Simulation summary

free-standing α-Al$_2$O$_3$(10$\bar{1}$0) slab (corundum, R$\bar{3}$c) with 8 cation layers, indexed on a 4.8 × 4.8 × 13.0 Å cell, 2×1 cell, bare, doped with 2 Mg for Al and 1 O vacancy per 123 Å² cell, dopants in the outermost cation layer | r²SCAN+rVV10 (remark: not checked against measurements) | mean effective coordination number of Mg 3.4 | mean bond length of Mg 1.938 Å | mean Bader charge of Mg 1.68 e | shortest distance from Mg to Mg 6.50 Å | shortest distance from Mg to O vacancy 1.96 Å | mean change in the bond vectors far from the dopants 0.01 Å